Within DFT (PBEsol), tetragonal CaCoMnGe2 (I-4m2, No. 119) (remark: without LO-TO splitting) is found to have an ω_max(Γ) of 302 cm-1. Within DFT (r2SCAN), trigonal Mn3HgS2Te2 (P3m1, No. 156) (remark: not the ground state; without LO-TO splitting) is found to have an ω_max(Γ) of 300 cm-1. Within DFT (r2SCAN), cubic TaCu2In (Fm-3m, No. 225) (remark: without LO-TO splitting) is found to have an ω_max(Γ) of 181 cm-1. monoclinic CaPt3ZnAl (P2/m, No. 10) was studied in DFT (r2SCAN) (remark: without LO-TO splitting), where its ω_max(Γ) equals 338 cm-1. Within DFT (r2SCAN), cubic AcSCl (F-43m, No. 216) (remark: without LO-TO splitting) is found to have an ω_max(Γ) of 221 cm-1. tetragonal SrRh2B2N (I4/mmm, No. 139) (at 5 GPa) was studied in DFT (PBEsol) (remark: without LO-TO splitting), where its ω_max(Γ) equals 1226 cm-1. tetragonal AuGaTe2 (I-42d, No. 122) was studied in PET-MAD-S 1.6 (machine-learned potential) (remark: without LO-TO splitting), where its ω_max(Γ) equals 197 cm-1. orthorhombic Ga2BP3 (Cmc2_1, No. 36) (+1.5% uniaxial strain along [010], other dimensions held) was studied in DFT (r2SCAN) (remark: without LO-TO splitting), where its ω_max(Γ) equals 680 cm-1.